Calculated properties

According to r2SCAN+rVV10, single Sr atom on suspended h-BN monolayer containing one Stone-Wales (5-7-7-5) defect (where it lands from above) (remark: this method missed its lab check; the atom heals the defect) has a height above the sheet's mid-plane of 2.24 Å.
At the r2SCAN+rVV10 level, one Cl atom on free-standing monolayer h-BN with a Stone–Wales defect (the relaxed defect's two sides differ, and one is called the upper, at the transition state for passing through) (remark: bonds of the sheet break open; new bonds form within the sheet; the guest pulls one of the sheet's atoms from its place; the atom heals the defect) shows a height above the sheet's mid-plane of 0.02 Å, a Bader charge of Cl of -0.79 e, a magnetic moment in the PAW sphere of Cl of 0.00 μB, a shortest distance from the guest Cl to the sheet's B of 1.75 Å, a largest displacement of an atom of the sheet of 3.32 Å and a deformation energy of the sheet of 4.85 eV.
According to r2SCAN+rVV10, one Sr atom on free-standing monolayer 1T-TiS2 with one S vacancy in the upper face (where it lands from above) (remark: this method missed its lab check) has a height above the sheet's mid-plane of 2.27 Å.
At the r2SCAN+rVV10 level, single Sr atom on freestanding 1T-PtSe<sub>2</sub> monolayer with one Se vacancy in the top Se layer (where it lands from below) (remark: this method missed its lab check) shows a height above the sheet's mid-plane of -2.97 Å.
At the r2SCAN+rVV10 level, 1H-WSe<sub>2</sub> monolayer, free-standing, with two side-by-side Se vacancies in the upper Se plane and one Ca atom (at the transition state for passing through) shows a height above the sheet's mid-plane of -1.58 Å, a Bader charge of Ca of 1.34 e, a Hirshfeld moment of Ca of 0.13 μB, a net spin moment of 2 μB, a shortest Ca-Se distance of 2.54 Å and a shortest Ca-W distance of 2.90 Å.
According to r2SCAN+rVV10, one O atom on free-standing monolayer 1H-WSe2 with one Se vacancy in the upper face (where it lands from below) has a height above the sheet's mid-plane of -3.30 Å, a Bader charge of O of -0.93 e, a magnetic moment in the PAW sphere of O of 0.00 μB, a shortest distance from the guest O to the sheet's Se of 1.66 Å, a largest displacement of an atom of the sheet of 0.20 Å and a net spin moment of 0.00 μB.
At the r2SCAN+rVV10 level, one C atom on free-standing monolayer h-BN with a Stone–Wales defect (the relaxed defect's two sides differ, and one is called the upper, where it lands from below) (remark: bonds of the sheet break open; the atom heals the defect) shows a height above the sheet's mid-plane of -1.22 Å, a Bader charge of C of -0.28 e, a magnetic moment in the PAW sphere of C of 0.77 μB, a shortest distance from the guest C to the sheet's N of 1.36 Å, a shortest distance from the guest C to the sheet's B of 1.48 Å and a largest displacement of an atom of the sheet of 1.14 Å.
According to r2SCAN+rVV10, one He atom on free-standing 1H-MoS<sub>2</sub> monolayer containing one O_S substitution in the upper S sublayer (in its physisorption well on the upper side) has a height above the sheet's mid-plane of 4.08 Å, a lateral distance from the defect's centre of 0.43 Å, a Bader charge of He of 0.00 e, a shortest distance from the guest He to the sheet's O of 3.02 Å, a shortest distance from the guest He to the sheet's S of 3.66 Å and a largest displacement of an atom of the sheet of 0.00 Å.
According to r2SCAN+rVV10, one Sc atom on substrate-free monolayer 1H-WS<sub>2</sub> with a W-centred vacancy including three of its first-shell S atoms (cut from the top face) (at the transition state for passing through) has a height above the sheet's mid-plane of -0.66 Å, a Bader charge of Sc of 1.62 e, a Hirshfeld moment of Sc of 0.02 μB, a net spin moment of 1 μB, a shortest Sc-S distance of 2.38 Å and a shortest Sc-W distance of 3.04 Å.
According to r2SCAN+rVV10, one F atom on free-standing monolayer h-BN with a 21.8° tilt boundary of pentagons and heptagons, with N-N bonds (the relaxed defect's two sides differ, and one is called the upper, at the transition state for passing through) (remark: bonds of the sheet break open) has a height above the sheet's mid-plane of -0.16 Å, a Bader charge of F of -0.84 e, a magnetic moment in the PAW sphere of F of 0.06 μB, a shortest distance from the guest F to the sheet's B of 1.30 Å, a largest displacement of an atom of the sheet of 1.76 Å and a deformation energy of the sheet of 6.61 eV.
At the r2SCAN+rVV10 level, one Nb atom on free-standing monolayer 1T-PtSe2 with one Pt vacancy (where it lands from below) (remark: this method missed its lab check) shows a height above the sheet's mid-plane of 0.02 Å.
At the r2SCAN+rVV10 level, one B atom on free-standing monolayer 1H-MoS2 with O in place of one S of the upper face (where it lands from above) (remark: bonds of the sheet break open) shows a height above the sheet's mid-plane of 2.67 Å, a Bader charge of B of 0.91 e, a magnetic moment in the PAW sphere of B of 0.02 μB, a shortest distance from the guest B to the sheet's O of 1.30 Å, a largest displacement of an atom of the sheet of 0.42 Å and a net spin moment of 1 μB.